C substituting for Si at the Σ5 (210)[001] symmetric tilt grain boundary in fluorite NiSi2, one solute atom per 1.30 nm² | r2SCAN meta-GGA (remark: not checked against measurements; the cut leaves faces that lie above the crystal's plain ones) | free-surface segregation energy from its most stable form, off the lattice sites beside an empty Si site, in bulk NiSi2 (negative if bound) (solute left where the cleavage finds it): -0.96 eV